Simulation summary

Formula  Method  Remark  Place-exchange energy with a surface atom [eV]
single cobalt adatom on Al(111) whose surface layer is a quarter Sn  r2SCAN+rVV10  the adatom is metastable, as it's lower once it enters or rearranges the surface; functionals disagree on its spin; the added element's arrangement is assumed  -1.400
a single Fe adatom on Au(100)  r2SCAN+rVV10  -  -0.153